Computed values

## W2MoAl7Co [Cm]
r²SCAN results
density of states within about 0.4 eV of the Fermi level: 0.520 states/eV per atom
shear modulus (Hill average): 82.90 GPa
Young's modulus (Hill average): 213.8 GPa
Poisson's ratio (Hill average): 0.289
longitudinal speed of sound in a polycrystal: 6.133 km/s
transverse speed of sound in a polycrystal: 3.338 km/s

## Sr2NiReO6 [Fm-3m]
PET-OMat-S (machine-learned potential) results
remark: without LO-TO splitting
highest zone-center phonon: 796 cm-1

## NaBa2O6At [Fm-3m], -3.6% uniaxial deformation along [001]
PET-MAD-S 1.6 (machine-learned potential) results
energy relative to the unstrained cell: 10.20 meV/atom
uniaxial stress, positive in tension: -6.345 GPa

## Ba5YC6 [C2/m], -0.75% uniaxial deformation along [010]
r²SCAN results
density of states within about 0.4 eV of the Fermi level: 1.080 states/eV per atom

## Zr2CuAl [P4/mmm]
DFT-LDA results
calculated band gap: 0.00 eV

## Mn2B3 [P6_3/mmc]
HISS results
lowest optical phonon at the zone centre (negative if imaginary): 171.8 cm⁻¹

## Pt2FeCo [Imm2]
SOGGA results
magnetic moment: 1.38 μB/atom

## Mg3Y4Co2 [P2/m]
SevenNet-0 (machine-learned potential) results
remark: without LO-TO splitting
highest zone-center phonon: 216 cm-1

## Rh2CoCuAl4 [R-3m]
PET-OMat-S (machine-learned potential) results
elastic constant C44: 36.59 GPa
Poisson's ratio (Hill average): 0.404
longitudinal speed of sound in a polycrystal: 5.491 km/s
transverse speed of sound in a polycrystal: 2.208 km/s
elastic Debye temperature: 316.1 K

## ordered CaNiSi0.75Ge0.25 [R3], +3% isotropic strain within the (0001) plane
r²SCAN results
density of states within about 0.4 eV of the Fermi level: 0.360 states/eV per atom
energy relative to the unstrained cell: 14.08 meV/atom
mean in-plane stress, positive in tension: 3.674 GPa

## ordered AlP0.6As0.4 [C2]
r²SCAN results
longitudinal speed of sound in a polycrystal: 7.175 km/s
transverse speed of sound in a polycrystal: 4.104 km/s
elastic Debye temperature: 489.1 K

## ordered MgNi5As1.5P0.5 [C2]
r²SCAN results
formation energy: -0.31 eV/atom

## Ni2AgCu5 [Pmm2]
HSE results
calculated band gap: 0.00 eV

## ZrNI, 2D sheet, in the unit cell of UNI
PBEsol+SOC results
ionization potential: 5.72 eV

## ZrRuFeSn [P4_2/mmc]
PBEsol+DMFT results
calculated band gap: 0.00 eV

## ScTa2Ga4 [I4/mmm], -1.5% isotropic strain within the (001) plane
HSE results
calculated band gap: 0.00 eV

## Hf4NiGa [P4/mcc]
SevenNet-0 (machine-learned potential) results
lowest optical phonon at the zone centre (negative if imaginary): 56.53 cm⁻¹

## Fe3CoMnNi [P4mm], +0.8% isotropic strain within the (001) plane
PBEsol+SOC results
density of states within about 0.2 eV of the Fermi level: 1.352 states/eV per atom
largest spin moment on one atom: 2.719 μB
largest orbital moment on one atom, in size: 0.066 μB

## IrAlO4 [I4_1md], +2% uniaxial deformation along [110]
DFT-LDA results
density of states within about 0.4 eV of the Fermi level: 0.343 states/eV per atom

## ordered Sn0.5Ge0.125Si0.375 [Cm]
SevenNet-0 (machine-learned potential) results
shear modulus (Hill average): 13.65 GPa
Young's modulus (Hill average): 37.54 GPa
Poisson's ratio (Hill average): 0.375
Vickers hardness (empirical estimate): 2.062 GPa
longitudinal speed of sound in a polycrystal: 3.818 km/s
transverse speed of sound in a polycrystal: 1.709 km/s

## PbS [P6_3mc], -1% isotropic strain within the (0001) plane
r2SCAN+rVV10 results
lattice constant a: 3.939 Å
lattice constant c: 17.48 Å
density: 6.768 g/cm³
mean distance to the nearest neighbour: 2.675 Å
shortest distance from Pb to its first shell of neighbours: 2.675 Å
longest distance from Pb to its first shell of neighbours: 2.675 Å
measured: unstrained PbS (cubic, Fm-3m): density 7500 kg/m³ (299 K)

## Mg3Be2Se3Te2 [R3m], pressurized to 4 GPa
MS-PBEl results
volume: 19.4 Å³/atom

## MnFeGe [Pmmn], +1.6% isotropic strain within the (001) plane
GGA-PBEsol results
volume: 12.9 Å³/atom

## Cd6S2SeTe3 [P3m1]
HSE results
lattice constant a: 4.428 Å
lattice constant c: 21.77 Å
density: 5.391 g/cm³
mean distance to the nearest neighbour: 2.664 Å
shortest distance from Te to its first shell of neighbours: 2.785 Å
longest distance from Te to its first shell of neighbours: 2.835 Å